DFT results

## Br2 adsorbate on a bare germanium (100) substrate, p(2×2) buckled-dimer surface, molecularly adsorbed at 0.78 per nm²
r2SCAN+rVV10 results
remark: the gap nearly closes, so it's sensitive to the cell and method; at best metastable, as a reacted form is lower in r2SCAN+rVV10
minimum Br-Ge distance between adsorbate Br and surface Ge: 2.43 angstrom
largest Br-Br bond length change upon adsorption: 0.352 angstrom